Calculated properties

When a hafnium adatom on tungsten (211) is calculated with GGA-PBEsol, the ΔEex (exchange with a surface atom) is 0.224 eV.

We ran r2SCAN+rVV10 on one Cu adatom on strained Au(111) (εxx = εyy = +3%) and found that its ΔEex (exchange with a surface atom) is -0.153 eV.